First-principles data

DFT-r2SCAN predicts that AgGeTeO$_6$ (C2/c, monoclinic) has an Ag phonon band center of 136 cm⁻¹, a Ge phonon band center of 270 cm⁻¹, a Te phonon band center of 249 cm⁻¹ and an O phonon band center of 480 cm⁻¹.